aqueous-phase reaction of F⁻ with SiH(SiH$_{3}$)$_{2}$-SiH$_{3}$ (Si cluster model) that breaks the Si-Si bond, no further explicit waters, etchant at 1 mol/L, associative path by ωB97M-V/SMD//B3LYP-D4 (remark: this method missed its lab check; rough, as its top isn't a saddle; with so few waters the barrier may be far off) => gas-phase electronic energy component of the Gibbs free energy of activation at 25 °C 101.7 kJ mol⁻¹, continuum solvation contribution to ΔG‡ at 25 °C -32.7 kJ mol⁻¹, ΔZPVE term in ΔG‡ (25 °C) -4.5 kJ mol⁻¹, thermal enthalpy part of the Gibbs energy barrier at 25 °C -0.1 kJ mol⁻¹, activation entropy term −TΔS‡ at 25 °C -1.3 kJ mol⁻¹
α-cristobalite SiO$_{2}$(101) with 4.9 Q3 silanols (single Si-OH) per nm², reaction O-La(iPrCp)2* + O3 → O-La(iPrCp)(iPrCpO3)* (oxidant's insertion; following O-H* + La(iPrCp)3 → O-La(iPrCp)2* + iPrCpH; the grafted La is bonded to two O and two OH of the surface), 1.63 nm² cell by RPBE//r²SCAN+rVV10 (remark: not checked against measurements; other bonds change too; the reference surface relaxed to a lower form) => reaction energy relative to the separated reactants -1.74 eV
amorphous gallium zinc oxide with an atomic Ga:Zn ratio of 1:1, O atom (bonded to 1 Ga and 2 Zn; 3.29 Å from the defect) at interstitial H (charge -1; as a hydroxyl; nearest metals Ga at 2.4 Å, Ga at 2.6 Å, Zn at 2.7 Å, Ga at 2.8 Å and Ga at 2.8 Å) by LAK on r²SCAN geometries (remark: such values missed their lab check; a learned potential made the glass; metals trap two of the electrons) => ¹⁷O NMR quadrupolar coupling parameter C_Q 5.96 MHz
rock salt-type GaN:Zn,Ge (16.7% Zn, 16.7% Ge, relative to all cations), stress-free, one quasi-random Ga32Zn8Ge8N48 cell by GGA-PBEsol (remark: not checked against measurements) => a-axis lattice parameter 4.232 angstrom
H_i near the SiO$_{2}$/4H-SiC(0001) and (000-1) interfaces (structure model 3), 2.0 Å into the amorphous SiO2 from interface 2, the C face, (000-1), of 4H-SiC against SiO2, bonded to 1 C at charge +1, bonded to 1 C at charge -1 by r²SCAN (remark: one site in one model; includes a wider rearrangement of the stack; its rebonding leaves an atom further out short of a bond; the H stays a proton, with its electrons on the stack's own atoms; its depth differs with its charge; the same calculation in HSE06 missed its lab check) => spacing of the (q/q−1) and (q+1/q) charge transition levels, U_eff = ε(q/q−1) − ε(q+1/q), at q = 0 -0.96 eV
theta-Al2O3 (C2/m), F on O's site next to Hf on Al's site, in its lowest form at each charge by HSE06 (remark: the supercell may bias an open shell's anisotropy; not checked against measurements) => defect level E(-1/-2) − E$_{v}$, hydrostatic strain with ΔV/V₀ = -1.5% 6.109 eV, defect level E(-1/-2) − E$_{v}$, hydrostatic strain with ΔV/V₀ = +1.5% 6.028 eV, CTL (-1/-2) referenced to the valence band edge, -2% in-plane biaxial strain on (001) 6.122 eV, CTL (-1/-2) referenced to the valence band edge, +2% in-plane biaxial strain on (001) 6.016 eV, CTL (-1/-2) referenced to the valence band edge at -1% strain, uniaxial loading along [100] 6.101 eV, CTL (-1/-2) referenced to the valence band edge at +1% strain, uniaxial loading along [100] 6.038 eV
transformation of S(O)$_{2}$(OH)(OOH) plus SiH(OH)(SiH$_{3}$)$_{2}$ into H$_{2}$SO$_{4}$ plus Si(OH)$_{2}$(SiH$_{3}$)$_{2}$ under aqueous conditions, undissociated molecules at 1 mol/L in pure water, no explicit solvent by r²SCAN-D4/SMD//B3LYP-D4 (remark: checked against only a few measurements) => Gibbs free energy of reaction at 25 °C -440.5 kJ mol⁻¹
Si–Si bond of the Si cluster SiH$_{2}$(OH)–SiH$_{3}$ oxidized by aqueous H$_{2}$O$_{2}$ in the presence of F⁻, 3 further explicit waters, etchant at 1 mol/L, its parts already together, multistep oxidation by LC-ωPBE-D3(BJ)/SMD//B3LYP-D4 (remark: this method missed its lab check) => maximum Gibbs energy rise from the reactants or any minimum to a later transition state at 25 °C 80.5 kJ mol⁻¹, log10(k$_{Eyring}$/s⁻¹) per bond at 25 °C with 1 mol/L pre-associated etchant -1.3
a 3-atom Sn cluster on bare ZrN(100), lowest flat-lying form by r²SCAN+rVV10 => shortest Sn-Sn bond length in the cluster 3.27 angstrom, minimum distance to surface N atoms 2.23 angstrom, net atomic charge summed over the cluster, Bader method -0.85 e, net Hirshfeld spin moment of the cluster 0.0 μ_B, E$_{adh}$ (vs. isolated cluster at its as-adsorbed geometry, positive if bound) 7.58 eV
a-Si$_{3}$N$_{4}$ surface model with NH$_{2}$ and NH terminations (areal densities of 4.3 and 4.3 nm⁻², respectively), band of the symmetric N-H stretch of weakly hydrogen-bonded NH2 bonded to Si (one mode per cell) at the reacting site before the step N-H* + SiMe3(NMe2) → N-SiMe3* + HNMe2, 1.2 nm² cell by GGA-PBEsol (remark: such values missed their lab check in r2SCAN+rVV10; one small patch, and a learned potential made the glass) => harmonic wavenumber 3313 cm⁻¹
Al$_{2}$SiO$_{5}$ glass, reaction Al-O + H2 → Al-H + H-O of one molecule with one Al-O bond, lowest found in a search over such bonds by rev-vdW-DF2 on r²SCAN+rVV10 geometries (remark: the same calculation in r2SCAN+rVV10 missed its lab check on reaction energies; a learned potential made the glass; the search is unsure in glasses with a metal; the attacked bond doesn't fully break) => net reaction energy E$_{rxn}$ (reference: molecule in vacuum and empty glass matrix, negative values favorable) 0.34 eV
zinc-blende GaP (F-43m), W on Ga's site, charge +1, spin 1, about Td symmetry, nucleus: Ga with 4 P at 2.35 to 2.40 Å, 3.89 Å from the atom with the most spin, mean of 12 alike by HSE06 (remark: the isotropic part lacks core polarization) => principal value of A(⁶⁹Ga) closest to zero 53.0 MHz, ⁶⁹Ga principal hyperfine coupling constant (second largest in magnitude) 53.0 MHz, largest-magnitude principal value of the ⁶⁹Ga hyperfine tensor 64.2 MHz
AlAs (F-43m) with 6.25% of the Al atoms replaced by Ge (1.4×10²¹ cm⁻³), periodic array of neutral dopants, at the undoped r2SCAN lattice, no spin-orbit coupling by TASK on r²SCAN geometries (remark: not checked against measurements) => computed E$_{C}$ − E$_{V}$ of the undoped host 2.451 eV
HCHO* → HCO* + H* on Rh(111) already carrying 3.0 × 10¹⁴ PF$_{3}$/cm², 1.01 nm² cell by optB88-vdW//rev-vdW-DF2 (remark: not checked against measurements) => energy of reaction with all species adsorbed separately -0.40 eV
[Fe(C$_{10}$H$_{12}$N$_{2}$O$_{8}$)(OH)]2- in aqueous media, distorted pentagonal bipyramidal, sextet, ligand bound by 2 amine N and 4 carboxyl O; ligand, in any protonation state: ethylenediaminetetraacetate by ωB97M-V/SMD//B3LYP-D4 with no outer waters => intrinsic atomic orbital (IAO) charge of the Fe atom 1.83 e, intrinsic atomic orbital charge on the ethylenediaminetetraacetate ligand -3.13 e, partial charge on the hydroxide ligand from intrinsic atomic orbital analysis -0.70 e, IAO charge on the most positive H 0.368 e, spin density condensed to the iron atom 4.27
aqueous cleavage of the Si-C bond of SiH-CH2 at a corner of the cage Si4(CH2)6, whose other corners bear H (a cluster model of SiC) by water, 3 further explicit waters, in pure water, associative path by LC-ωPBE-D3(BJ)/SMD//B3LYP-D4 (remark: this method missed its lab check; the change with temperature is unreliable) => log₁₀(k$_{TST}$/s⁻¹) per bond (pure H₂O, 80 °C) -21.8, log₁₀(k$_{TST}$/s⁻¹) per bond (pure H₂O, 160 °C) -16.8
amorphous SiCN:H with a hydrogen content of 21 at.% (simulation cell Si$_{46}$N$_{32}$C$_{26}$H$_{28}$), reaction Si-N + HCl → Si-Cl + H-N of one molecule with one Si-N bond, at one 1.73 Å bond picked as typical, with the attacked Si bonded to 2 N and 2 C, and the leaving N to 3 Si at angles of 121° and 122° to the bond by r²SCAN+rVV10 (remark: not checked against measurements; the glass is a bond-switching model; this glass's gap and easiest reactions may be those of defects) => reactant complex energy with respect to the isolated molecule and the empty glass 0.98 eV
amorphous 2:3:1 indium-gallium-zinc oxide, Ga atom (bonded to 5 O; 3.81 Å from the defect) at an O vacancy (charge +2; the missing O was bonded to 1 In and 2 Ga; nearest metals Ga at 2.3 Å, Ga at 2.4 Å, In at 2.6 Å, Zn at 2.8 Å and Ga at 3.1 Å) by LAK on r²SCAN geometries (remark: such values missed their lab check; a learned potential made the glass; includes a lasting rearrangement of the glass) => nuclear quadrupole coupling constant C_Q of ⁷¹Ga -9.2 MHz
amorphous indium zinc oxide with an atomic In:Zn ratio of 5:1, O atom (bonded to 2 In and 1 Zn; 2.87 Å from the defect) at interstitial H (charge -1; as H on metal; nearest metals Zn at 1.7 Å, In at 2.0 Å, Zn at 2.5 Å, Zn at 3.2 Å and In at 3.3 Å) by r²SCAN (remark: not checked against measurements; a learned potential made the glass; usually not the lowest form at this charge; without the cell's charged background, about 0.2 eV higher per unit of positive charge; with the core hole its sign may differ) => initial-state O 1s core-level shift (CLS) from the mean O binding energy in the defect-free film -0.62 eV, initial-state O 1s core-level shift (CLS) from the same atom's binding energy in the pristine structure 0.03 eV
Ir (Fm-3m), step along [1-12] on the (110) surface, unreconstructed, one layer high, from the vicinal (11 9 -1) surface with terraces 11.1 Å wide by RPBE on rescaled PBEsol geometries (remark: rough, as it depends on the slab's thickness; such dipoles came out smaller than the few measured ones) => dipole moment per step-edge period μ$_{step}$ (positive for a work function decrease) -0.029 D
HCHO* → CH$_{2}$* + O* on Ru(0001) already carrying 5.9 × 10¹⁴ CH$_{3}$/cm², 1.02 nm² cell by harmonic transition-state theory on RPBE//rev-vdW-DF2 (remark: any barrier to entering the layer is left out) => log10 of the reactive uptake coefficient at 300 °C, excluding site blocking by the layer -8.2
aqueous species Hf(H$_{2}$PO$_{4}$)$_{2}$(H$_{2}$O)$_{6}$²⁺, dodecahedral, singlet, ligand bound by 2 phosphoryl O, protonated at phosphoryl O ×4; ligand, in any protonation state: phosphate by B3LYP-D4/C-PCM with no outer waters => max. harmonic vib. freq. 3816 cm⁻¹
the reaction WOF4* → WOF3* + F* on Si-terminated tetragonal WSi2(112) precovered with 12.1 O per nm², 1.24 nm² cell by RPBE//rev-vdW-DF2 (remark: the surface itself rearranges; the layer rearranges into a higher form than its reference, and a lower one may exist; the barrier may be too high, as the path starts above the reactants' lowest state; may include a further rebuilding of the surface; DFT didn't follow the whole path; an earlier saddle may be higher) => E$_{TS}$ − E(separately adsorbed products) 1.19 eV
amorphous indium zinc oxide with an atomic In:Zn ratio of 1:3, Zn atom (bonded to 4 O; 2.16 Å from the defect) at an O vacancy holding one H (charge +1; as H on metal; the missing O was bonded to 1 In and 3 Zn; nearest metals In at 1.8 Å, Zn at 2.1 Å, Zn at 2.2 Å, Zn at 2.2 Å and In at 3.3 Å) by r²SCAN (remark: such values missed their lab check; a learned potential made the glass) => QCC C_Q for Zn-67 13.7 MHz, quadrupolar asymmetry 0.68